Calculated properties

r²SCAN predicts that YCu3O3 (No. 52) has a ΔH_f of -1.68 eV atom⁻¹. r²SCAN predicts that Ca2SnSiTe6 (C2/m) has a ΔH_f of -0.80 eV atom⁻¹.